Calculated properties

According to rev-vdW-DF2, CH3O on the (111) surface of iridium precovered with 9.7 oxygen atoms per nm² (supercell area of 1.03 nm²) (remark: the layer rearranges into a higher form than its reference, and a lower one may exist; the search may have missed a lower arrangement of the layer) has a shortest bond from adsorbate O to surface Ir of 1.96 Å, a C-H bond length within the adsorbate of 1.10 Å and a C-O bond length within the adsorbate of 1.41 Å.